RPBE//r²SCAN+rVV10 predicts that an inhibitor layer of phenol (bound by phenol → C6H5O* + ½ H2) on clean (111) surface of copper (surface cell area 1.48 nm²) (remark: r2SCAN+rVV10 missed its lab check on layers' densities and losses; the full layer is bonded otherwise than a lone molecule) has a differential adsorption reaction energy per molecule, 4 → 4.7 molecules/nm² (negative = exothermic) of -0.06 eV and a differential adsorption reaction energy per molecule, 4.7 → 5.4 molecules/nm² (negative = exothermic) of 3.36 eV.